Simulation summary

| Formula | Functional | R(Nb-Br_LG) in the reactant, LG = leaving group [Å] | Total WMBO to the leaving ligand | Compliance-based force constant of the bond that breaks [N/m] | QTAIM charge of the leaving ligand in the reactant [e] | Electronic dissociation energy to unrelaxed fragments [kJ mol⁻¹] |
|---|---|---|---|---|---|---|
| the gas-phase reaction NbBr5 → NbBr4 + Br | PBE0-D3(BJ) | 2.469 | 0.98 | 170 | -0.46 | 295 |